We ran HSE06 hybrid DFT on K2B2S5 [Pbcn] and found that its net magnetic moment is 0.00 μB per atom.
When ordered Mg1.5Cd0.5Zn2Si3As6S [P1, #1] is calculated with r2SCANh (remark: without LO-TO splitting), the highest zone-center phonon frequency is 417 cm⁻¹.